Simulation summary

| formula | symmetry | theory | result |
|---|---|---|---|
| trigonal CaCd2P2(10-11)/orthorhombic La3TaO7(110) heterojunction | - | r2SCAN+rVV10 with HSE06 band edges | valence band offset Ev(CaCd2P2) − Ev(La3TaO7) 2.30 eV; conduction band offset Ec(CaCd2P2) − Ec(La3TaO7) -1.01 eV |
| NZn3Zr3 | Fd-3m | r2SCAN | density 7.29 g/cm^3; decomposition energy (negative if stable) -23 meV atom⁻¹; cohesive energy 4.60 eV/atom; density of states at the Fermi level 0.54 per eV per atom |